DFT results

SrRuZnP (space group P4/nmm, no. 129) / r²SCAN / colour CIELAB (L*): 76 / colour CIELAB (a*): -3 / colour CIELAB (b*): 11 / colour CIELAB (C*): 11
PdZnIn (space group Cmcm, no. 63) / r²SCAN / colour CIELAB (L*): 81 / colour CIELAB (a*): 1 / colour CIELAB (b*): 0.00 / colour CIELAB (C*): 1